First-principles data

S₄Sn₂Te₂Zr (space group P3̄m1), at 4 GPa | r²SCAN+rVV10 | relative volume variation -9.412 %
MoZrTi2O8 (space group P422), at 3 GPa | DFT-r2SCAN | relative volume variation -1.242 %
gamma-glycine (C₂H₅NO₂) (space group P3₁), at 4 GPa | HSE06+D3 | relative volume variation -9.947 %
BeCd₆S₃Te₄ (space group R3m), at 2 GPa | DFT-HSE06 | relative volume variation -3.726 %
Ag₂O₄PbSi (space group I4̄), at 4 GPa | DFT-HSE06 | relative volume variation -4.128 %
N₆Sc₈Zr (space group R3̄), at 4.5 GPa | DFT-r2SCAN | relative volume variation -3.132 %
C₆H₈O₄ (space group P1), at 2 GPa | r²SCAN+D3(BJ) (remark: doubtful) | relative volume variation -10.27 %
MoO₆W (space group P4/mmm), at 5 GPa | DFT-r2SCAN | relative volume variation -1.956 %